DFT (r2SCAN) predicts that Pr3GaSi3 (space group Imm2) (remark: 4f moments left out; the magnetic order is undecided) has a magnetic moment of 0.11 μB per atom.
DFT (r2SCAN) gives Sr₂FeAl₃O₈ (space group P2₁) a B0 of 77 GPa.
DFT (r2SCAN) gives Tm₄Mn₄Sn₇ (space group I4/mmm) (remark: 4f moments left out) a magnetic moment of 0.00 μB per atom.
DFT (r2SCAN) gives LuMoO₄ (space group I4₁/a) a V/N of 11.9 A^3/atom.
DFT (r2SCAN) gives the (110) surface of Sc11Cu4Al9 (space group Cmmm) a surface energy γ of 1.52 J m-2.
Boltzmann equation in r²SCAN+rVV10, with Se's mass set to 127.6 predicts that chalcopyrite AgAlSe₂ (space group I4̄2d) (temperature: 300, grain: 20, mass of: Se, mass: 127.6) has an orientation-averaged phonon thermal conductivity at 300 K from the Boltzmann transport equation using r²SCAN and a modified mass for one element of 0.72 W m⁻¹ K⁻¹, a lattice thermal conductivity along the most conductive direction at 300 K (BTE, r2SCAN, atomic mass of one element changed) of 0.78 W m⁻¹ K⁻¹, a lowest directional κL at 300 K (r2SCAN, phonon BTE, mass of one element altered) of 0.60 W m⁻¹ K⁻¹, a κL,max/κL,min at 300 K (r²SCAN, BTE, mass of one element modified) of 1.31, a r2SCAN BTE isotope-pure κph at T = 300 K, averaged over directions, with one element assigned a different mass of 0.72 W m⁻¹ K⁻¹ and a mean fractional linewidth ⟨Γ/ω⟩ at T = 300 K from the phonon BTE (r2SCAN, one element assigned a different mass) of 5.03 %.
r²SCAN+rVV10 predicts that orthorhombic DyAlO₃ (remark: 4f levels left out) has a calculated Eg of 6.39 eV.
DFT (r2SCAN) gives CaHgSn (space group P6₃mc) a V/N of 26.3 A^3/atom.